the 180° domain wall on (21-30) in wurtzite SiC, an IDB* with a kink every 2½ cells, whose step moves those kinks, at +4% biaxial strain across the polar axis by r²SCAN+rVV10 -> ⟨d(Si)⟩ in the domain interior 1.931 Å, l_av(Si), domain wall 1.925 Å, mean bond length l_av of Si at the top of the barrier to domain-wall motion 1.933 Å